First-principles data

| formula | symmetry | functional | remark | formation energy [eV per atom] |
|---|---|---|---|---|
| PtV3 | Pm-3m | LAK | doubtful: it includes the strain energy of another functional's geometry | -0.29 |